Computed values

With r²SCAN, we obtain for YSc₂Mg [I4/mmm] an atomic volume of 26.4 A^3/atom. Calculations on Ba₃CaSn₃ [Cmcm] with r²SCAN yield an atomic volume of 39.5 A^3/atom. Calculations on AgAu₅Zn₂ [Immm] with r²SCAN yield an atomic volume of 16.9 A^3/atom. With r²SCAN, we obtain for LaAu₃Al₂ [Cmmm] an atomic volume of 19.9 A^3/atom.